{"formula": "β-tin Si", "sg": "I41/amd", "case": "-1.2% uniaxial strain along [110]", "experimental value": "unstrained Si (diamond, Fd-3m): highest zone-centre phonon = 520.2 cm⁻¹ (single crystal, 298 K, Raman scattering)", "xc": "PBEsol", "remark": "without LO-TO splitting", "highest zone-center phonon frequency [cm-1]": 353}
{"formula": "FeBC", "sg": "P-6m2", "xc": "MACE-MPA-0 (machine-learned potential)", "lowest optical phonon at the zone centre (negative if imaginary) [cm⁻¹]": -146.1}
{"formula": "Ta4NbVC4 (tantalum niobium vanadium carbide)", "sg": "C2/m", "xc": "PBE", "calculated band gap [eV]": 0.0}
{"formula": "hcp lanthanum", "sg": "P63/mmc", "case": "biaxial ε∥ = +0.8%, (0001) plane", "xc": "r2SCAN", "remark": "doubtful", "mean Fermi velocity [10⁵ m/s]": 3.513}